Computed values

formula  space group  case  theory  remark  result
MgGaAlSeSTe2  P1  -  LDA  -  theoretical direct gap Eg,dir 1.766 eV
Hf-Ru-Pd compound Hf2RuPd  Fm-3m  -  PET-OMAD-S (machine-learned potential)  without LO-TO splitting  top zone-centre optical mode 147 1/cm
Ta-Mo compound Ta7Mo  Cmmm  -  PBEsol  without LO-TO splitting  top zone-centre optical mode 199 1/cm
Y-Zr-Cu compound YZrCu2  Amm2  in the YZrPd2 lattice  HISS  -  N(E) within ~0.2 eV of EF 0.641 states/eV per atom; average band velocity magnitude at EF 2.953 10⁵ m/s
Rh-Zn-In compound Rh2ZnIn  P4/mmm  -1% isotropic strain within the (110) plane  r2SCAN  without LO-TO splitting  top zone-centre optical mode 218 1/cm
LiCuIn2Te2Se2  Fmm2  -  PBEsol  -  bulk modulus B0 41 GPa
Ru4GeSi  P4/mmm  in the Pt4GeSi lattice  HSE06  -  theoretical bandgap energy 0.0 eV
potassium bromide (KBr2)  R-3m  -  r²SCAN+D3(BJ)-ATM  without LO-TO splitting  top zone-centre optical mode 224 1/cm
titanium tin platinum sulfide (TiSnPtS6)  P3m1  in the TiSnPtSe6 lattice  rVV10  without LO-TO splitting  top zone-centre optical mode 314 1/cm
molybdenum cobalt silicide (MoCoSi)  P-62m  -  r2SCAN  doubtful: the average over energy may be far from the value at the Fermi level itself, and can even change the other way  N(E) within ~0.2 eV of EF 0.905 states/eV per atom
MgZnGeSiP4  I-4  -  AK13  -  hole effective mass mh* harmonically averaged over directions 0.482 m0
Cd2OTe  P3m1  at 1 GPa  BLYP  -  average volume per atom 26 Å^3/atom